tungsten nitride (W7N) in I4/m, no. 87, (310) slab | r2SCAN | E_vac − E_F: 4.76 eV
Zr-Ru-Cu-In compound Zr3Ru2CuIn3 in P-62m, no. 189, (30-31) slab | r2SCAN | E_vac − E_F: 4.05 eV
tantalum beryllium boride (TaBeB) in P63/mmc, no. 194 | r2SCAN | shear modulus G: 240 GPa | Young's modulus: 547 GPa
magnesium hafnium nitride (MgHf3N4) in Pm-3m, no. 221, wavelength: 633, thickness: 10 | r2SCAN | minimum ħω_p over polarizations: 6.70 eV | ω_p,mid/ω_p,max (principal values): 1 | transparency bandwidth above the lowest plasmon energy: 1.01 eV | reflectance at 633 nm: 52 % | plasmonic quality factor −ε_1/ε_2 at 633 nm: 0.92 | perceptual lightness L*: 75
aluminum chromium zirconium nitride (Al3CrZr24N32) in P-3m1, no. 164 | r2SCAN | density: 6.29 g/cm3 | energy relative to competing phases: 144 meV per atom | cohesive energy E_c: 6.74 eV/atom | DOS(E_F): 0.20 per eV per atom
ZnGe4Te5 in P3m1 | HSEsol | calculated direct gap E_g^dir: 1.22 eV | density: 6.16 g/cm3 | energy relative to competing phases: 37 meV per atom
Cu7S3Cl4 in R3, no. 146 | r2SCAN | shear modulus G: 16 GPa | Young's modulus: 43 GPa
Ni-Be-Al compound NiBeAl3 in Cmcm, no. 63 | r2SCAN | shear modulus G: 96 GPa | Young's modulus: 228 GPa